First-principles data

formula	case	functional	remark	thermodynamic threshold energy at 0 K [eV]
gas-phase ion-pair formation e⁻ + HfF3(NMe2) → HfF3⁺ + NMe2⁻ + e⁻	-	B2GP-PLYP-D3(BJ)//ωB97X-D3(BJ)	not checked against measurements	11.78
gas-phase dissociative electron attachment e⁻ + Sb(SiMe3)2 → Sb(SiMe3) + SiMe3⁻	-	CCSD(T)//ωB97X-D3(BJ)	not checked against measurements	1.56
gas-phase dissociative ionization e⁻ + ZnMe(OAc) → ZnMe⁺ + OAc + 2 e⁻	-	B2GP-PLYP-D3(BJ)//ωB97X-D3(BJ)	not checked against measurements	11.75
gas-phase ion-pair formation e⁻ + ZnMe(GeH3) → ZnMe⁺ + GeH3⁻ + e⁻	-	CCSD(T)//ωB97X-D3(BJ)	not checked against measurements	8.60
dissociative electron ionisation of an isolated HNSi molecule giving neutral SiN, H⁺ and 2 outgoing electrons	parent molecule: iminosilylene	PBE0-D3(BJ)//ωB97X-D3(BJ)	not checked against measurements	18.96
the gas-phase dissociative electron attachment e⁻ + HCO → CO + H⁻	-	PBE0-D3(BJ)//ωB97X-D3(BJ)	not checked against measurements	0.28
dissociative electron ionisation of an isolated CoF(CO)3 molecule giving neutral Co(CO)3, F⁺ and 2 outgoing electrons	-	PBE0-D3(BJ)//ωB97X-D3(BJ)	not checked against measurements; a ground state's spin is unsure	21.54
gas-phase dissociative ionization e⁻ + AlCl3(py) → AlCl2(py) + Cl⁺ + 2 e⁻	py: pyridine	B2GP-PLYP-D3(BJ)//ωB97X-D3(BJ)	not checked against measurements	18.22
gas-phase dissociative electron attachment e⁻ + Ir(acac)(C4H6) → Ir(C4H6)⁻ + acac	acac: acetylacetonato, ligand: butadiene	B2GP-PLYP-D3(BJ)//ωB97X-D3(BJ)	not checked against measurements	4.23
the gas-phase dissociative ionization e⁻ + InI → In + I⁺ + 2 e⁻	-	PBE0-D3(BJ)//ωB97X-D3(BJ)	not checked against measurements	13.60
the gas-phase dissociative ionization e⁻ + Hdmamp → dmamp + H⁺ + 2 e⁻	parent molecule: 1-dimethylamino-2-methyl-2-propanol, dmamp: 1-dimethylamino-2-methyl-2-propoxyl radical	ωB97M-V//ωB97X-D3(BJ)	-	17.91
the gas-phase ion-pair formation e⁻ + ZrHF → ZrH⁺ + F⁻ + e⁻	-	PBE0-D3(BJ)//ωB97X-D3(BJ)	not checked against measurements	10.03
gas-phase dissociative ionization e⁻ + Hf(CH2tBu)Cl3 → Hf(CH2tBu)Cl2⁺ (rearranged) + Cl + 2 e⁻	-	B2GP-PLYP-D3(BJ)//ωB97X-D3(BJ)	not checked against measurements	11.48
the gas-phase dissociative ionization e⁻ + SnCl2(OtBu) → SnCl2 + OtBu⁺ (rearranged) + 2 e⁻	-	PBE0-D3(BJ)//ωB97X-D3(BJ)	not checked against measurements	7.28
the gas-phase dissociative ionization e⁻ + ReOCl → ReCl + O⁺ + 2 e⁻	-	ωB97M-V//ωB97X-D3(BJ)	not checked against measurements; a ground state's spin is unsure	20.18
NH2⁻ + TiCl(NH2) fragmentation channel in DEA to gaseous TiCl(NH2)2	-	CCSD(T)//ωB97X-D3(BJ)	not checked against measurements	3.46